| Compound | System | Method | Remark | Result |
|---|---|---|---|---|
| W substituting for Mo at the coincidence interface of tetragonal MoSi2(110) with Ti-terminated TiN(111) | one solute atom per 0.71 nm², matched at 4:9 surface cells, rotated by 0.1°, TiN strained by 0.9% and 0.6% | DFT-PBEsol | the same calculation in r2SCAN missed its lab check; an idealized interface, with no sites tried inside the TiN; the conductor would break within itself first | Rice-Wang change in the work of separation per solute atom (negative if embrittling) (solute on the MoSi2 fracture surface) 0.06 eV |
| interfacial Ni in the Cu(111)/two-layer graphene coincidence supercell | interfacial area of 0.66 nm² per solute, 12:13 surface-cell matching, rotated 16.1°, strains of -1.5% and -1.5% applied to the graphene | RPBE+D4 | the same calculation in r2SCAN missed its lab check; an idealized interface, with no sites tried inside the graphene | Rice-Wang change in the work of separation per solute atom (negative if embrittling) (solute on the Cu fracture surface) 0.00 eV |
| interstitial B at the coincidence interface of C54 TiSi2(001) with N-terminated TiN(111) | one solute atom per 1.38 nm², matched at 7:19 surface cells, rotated by 4.2°, TiN strained by -3.1% and -3.6%, with a the shortest axis and c the longest | DFT-r2SCAN | this method missed its lab check; an idealized interface, with no sites tried inside the TiN; may depend strongly on the coverage; the host has moments that may be an artifact; the conductor would break within itself first; the fracture surfaces are metastable | Rice-Wang change in the work of separation per solute atom (negative if embrittling) (solute on the TiSi2 fracture surface) -0.17 eV; change in the work of separation per area (solute on the TiSi2 fracture surface) -0.02 J/m² |
| W impurity in the Σ17 (410)/[001] symmetrical tilt grain boundary of fcc Cu | A = 0.79 nm² per solute | RPBE | only its sign in r2SCAN was checked against measurements | Rice-Wang change in the work of separation per solute atom (negative if embrittling) (solute left where the cleavage finds it) 1.40 eV |
| Sb at the Σ7 (321)[-111] symmetric tilt grain boundary in bcc Mo | one solute atom per 0.93 nm² | RPBE | only its sign in r2SCAN was checked against measurements | Rice-Wang change in the work of separation per solute atom (negative if embrittling) (solute at its most stable site on either fracture surface) -2.22 eV |
| tungsten substituted for aluminum at the coincidence-site-lattice (CSL) interface of Al₃Sc(111) and Ti(0001) | areal solute density 1/0.87 nm⁻², commensurate 1:4 surface cells, θ = 0°, ε(Ti) = -1.6%, -1.6% | DFT-PBEsol | the same calculation in r2SCAN missed its lab check; an idealized interface, with no sites tried inside the Ti; the conductor would break within itself first | Rice-Wang change in the work of separation per solute atom (negative if embrittling) (solute on the Al3Sc fracture surface) 0.15 eV |
| interfacial Ag at coincident Mo(110)/TiN(001) | area per solute 0.84 nm², supercell with 12:10 surface cells, rotation angle 26.2°, in-plane strains in TiN of -1.9% and -4.1% | RPBE | the same calculation in r2SCAN missed its lab check; an idealized interface, with no sites tried inside the TiN; the fracture surfaces are metastable | Rice-Wang change in the work of separation per solute atom (negative if embrittling) (solute on the Mo fracture surface) -1.30 eV |
| In on the Cu sublattice at the Σ5 (310)[001] symmetric tilt GB of θ-phase CuAl₂ | A = 0.91 nm² per solute | DFT-PBEsol | not checked against measurements | Rice-Wang change in the work of separation per solute atom (negative if embrittling) (solute at its most stable site on either fracture surface) -1.96 eV |
| Sb substituting for Si at the coincidence interface of tetragonal MoSi2(110) with Ti(0001) | one solute atom per 0.71 nm², matched at 4:9 surface cells, rotated by 0.1°, Ti strained by 2.8% and 2.5% | DFT-r2SCAN | this method missed its lab check; an idealized interface, with no sites tried inside the Ti; a lower structure may exist; a lower, rearranged form isn't counted; the conductor would break within itself first | Rice-Wang change in the work of separation per solute atom (negative if embrittling) (solute on the MoSi2 fracture surface) -1.52 eV; change in the work of separation per area (solute on the MoSi2 fracture surface) -0.34 J/m² |
| substitutional Cu (for Al) at the NiAl(110)‖BLG coincidence interface | interfacial area of 1.04 nm² per solute, 9:20 surface-cell matching, rotated 30°, strains of 0.8% and -1.2% applied to the graphene | r2SCAN+rVV10 | the same calculation in r2SCAN missed its lab check; an idealized interface, with no sites tried inside the graphene | Rice-Wang change in the work of separation per solute atom (negative if embrittling) (solute on the NiAl fracture surface) -0.01 eV; change in the work of separation per area (solute on the NiAl fracture surface) 0.00 J/m² |
| Pd at the coincidence interface of Rh(111) with Al-terminated α-Al2O3(0001) | one solute atom per 0.75 nm², matched at 3:1 surface cells, rotated by 30°, Al2O3 strained by -2.2% and -2.2% | DFT-PBEsol | the same calculation in r2SCAN missed its lab check; an idealized interface, with no sites tried inside the Al2O3; the cell's two interfaces act on each other across the thin layer | Rice-Wang change in the work of separation per solute atom (negative if embrittling) (solute on the Rh fracture surface) -0.24 eV |
| Si at the Mo(110)/TaN(0001) coincidence interface with N-terminated WC-type TaN | area per solute 1.05 nm², supercell with 15:14 surface cells, rotation angle 0.4°, in-plane strains in TaN of 1.4% and -0.7% | DFT-r2SCAN | this method missed its lab check; an idealized interface, with no sites tried inside the TaN; the fracture surfaces are metastable | Rice-Wang change in the work of separation per solute atom (negative if embrittling) (solute on the Mo fracture surface) -1.31 eV; change in the work of separation per area (solute on the Mo fracture surface) -0.20 J/m² |
| Cl substituting for Si at the coincidence interface of tetragonal MoSi₂(110) with O-terminated α-quartz SiO₂(0001) | area per solute 1.59 nm², supercell with 9:7 surface cells, rotation angle 19°, in-plane strains in SiO₂ of 4.4% and 4% | DFT-r2SCAN | this method missed its lab check; an idealized interface, with no sites tried inside the SiO2; the partner has distorted; the fracture surfaces are metastable; the conductor would break within itself first; the bare oxygen-rich face may have a lower form | Rice-Wang change in the work of separation per solute atom (negative if embrittling) (solute on the MoSi2 fracture surface) -2.15 eV; change in the work of separation per area (solute on the MoSi2 fracture surface) -0.22 J/m² |
| O replacing N at the Σ5 [001] tilt boundary with symmetric (310) boundary planes in NaCl-structure TiN | A = 0.57 nm² per solute | DFT-r2SCAN | not checked against measurements | Rice-Wang change in the work of separation per solute atom (negative if embrittling) (solute at its most stable site on either fracture surface) -0.09 eV; change in the work of separation per area (solute at its most stable site on either fracture surface) -0.03 J/m²; free-surface segregation energy from a substitutional site in bulk TiN (negative if bound) (solute at its most stable site on either fracture surface) -0.71 eV |
| Co on the Ru site at the coincidence interface between RuAl(110) and Si-terminated 3C-SiC(111) | area per solute 1.64 nm², supercell with 13:20 surface cells, rotation angle 16.1°, in-plane strains in SiC of 0.8% and -1.3% | RPBE | the same calculation in r2SCAN missed its lab check; an idealized interface, with no sites tried inside the SiC | Rice-Wang change in the work of separation per solute atom (negative if embrittling) (solute on the RuAl fracture surface) 0.07 eV |
| F at the (10-13)[1-210] symmetric tilt grain boundary in hcp Ru | one solute atom per 0.67 nm² | RPBE | only its sign in r2SCAN was checked against measurements | Rice-Wang change in the work of separation per solute atom (negative if embrittling) (solute at its most stable site on either fracture surface) -3.99 eV |